First-principles data

- ordered K0.5Rb0.5IO3 in Pm: r2SCAN+rVV10 formation energy -1.14 eV atom⁻¹
- Hf2ZrZn3Al6 in C2/m: PET-MAD-S 1.6 (machine-learned potential) polycrystalline transverse sound velocity 3.313 km/s, Debye temperature (elastic) 428.8 K
- PdZnIn4 in P4/mmm: N12 density of states within about 0.2 eV of the Fermi energy 0.377 states/eV per atom
- germanium (Ge) in P4_32_12: HSE06 calculated energy band gap 0.97 eV
- Ta4Nb4NiPd3 in I4mm, P = 3 GPa: HSE06 V/N 16.3 Å^3/atom
- ScPdCuGe2 in I-4m2: r2SCAN (remark: without LO-TO splitting) highest optical phonon frequency at Γ 302 cm⁻¹
- RbGaTe2 in I4/mcm: PBEsol elastic stiffness constant C13 7.86 GPa, elastic stiffness constant C33 56.85 GPa, elastic stiffness constant C44 9.71 GPa, ν_H 0.256, polycrystalline P-wave velocity 2.579 km/s, polycrystalline transverse sound velocity 1.476 km/s
- Tl2AgIrCl6 in P-3m1: PBEsol effective mass of electrons 1.01 m_0